DFT results

Q: What does DFT-r2SCAN give for neutral Ga on the Al site (Ga_Al) (site 2 of 2) in In₃GaAl₂N₆ (P1) (24 atoms per supercell)?
A: The average outward movement of the atoms coordinating the defect site is 0.050 Å and the maximum host-atom displacement is 0.053 Å.

Q: What does PET-OMat-S (machine-learned potential) give for LiFe₆Si₂Ge₂ (R3m)?
A: The bulk modulus B is 145 GPa.

Task: estimate the DFT-PBEsol result for neutral Al on the As site (Al_As) (next to 1 Al and 3 In) in ordered In₀.₅Al₀.₅As (R3m) (32 atoms per supercell) (remark: doubtful).
Answer: cell spin magnetic moment 0.133 μB and maximum local spin moment 0.011 μB

Q: What does PBE+D3(BJ) give for a sheet of Hf2SSeTe2 (Cm) (4 layers)?
A: The near-Fermi-level density of states (DOS, window half-width ≈ 0.2 eV) is 0.161 states/eV per atom.

Task: estimate the vdW-DF-cx result for Hg₂PI (R3m) (remark: doubtful).
Answer: near-Fermi-level density of states (DOS, window half-width ≈ 0.2 eV) 0.035 states/eV per atom

Q: What does DFT-PBE give for TiZr₂SiO₈ (C2/m)?
A: The m_h* (harmonic average over directions) is 2.075 m_e and the highest phonon frequency at q = 0 for the cell used in the calculation is 785.7 cm-1.

Q: What does LAK give for a neutral P self-interstitial (Pᵢ) in NaCdP (P6₃mc) (24 atoms per supercell)?
A: The cell spin magnetic moment is 0.992 μB and the maximum local spin moment is 0.166 μB.

Q: What does DFT-r2SCAN give for ordered Ta₀.₅Nb₀.₅ (Pm-3m)?
A: The average volume per atom is 18.1 A^3/atom.

Q: What does DFT-PBEsol give for Mg3Pr (Fm-3m) (remark: not the ground state; doubtful)?
A: The near-Fermi-level density of states (DOS, window half-width ≈ 0.4 eV) is 2.479 states/eV per atom and the spin polarisation of the electronic states near the Fermi level is 78.52 %.

Task: estimate the DFT-PBEsol result for a neutral interstitial C atom (Cᵢ) in A15 niobium-germanium (32 atoms per supercell) (remark: doubtful).
Answer: near-Fermi-level density of states (DOS, window half-width ≈ 0.4 eV) 0.822 states/eV per atom

Task: estimate the PET-MAD-S 1.6 (machine-learned potential) result for S replacing Br (S_Br) in a sheet of Y₂C₂IBr (1/4 substitution).
Answer: substitution energy E_sub 0.56 eV

Q: What does RPBE give for Mo replacing Ta (Mo_Ta) (8-fold site) in gamma-pentatantalum trisilicide (1/20 substitution) (remark: doubtful: it includes the strain energy of another functional's geometry)?
A: The substitution energy E_sub is -0.01 eV.

Task: estimate the DFT (LDA) result for ordered ThAs₀.₅P₀.₅ (P4/mmm).
Answer: average volume per atom 22.3 A^3/atom

Q: What does DFT-PBE give for Hf₄C₃N (Pm-3m) (remark: doubtful: it includes the strain energy of another functional's geometry)?
A: The enthalpy of mixing ΔH_mix from the Fm-3m end members HfN and HfC is -54.81 meV/atom.

Task: estimate the DFT-PBEsol result for the (001) surface plane of Ag₂In₅ (C2/m) (14.2 Å slab).
Answer: electron work function 3.98 eV

Q: What does DFT-PBE give for the (10-10) surface of ZrN (P63/mmc) (8.2 Å film)?
A: The near-Fermi-level density of states (DOS, window half-width ≈ 0.2 eV) is 0.361 states/eV per atom.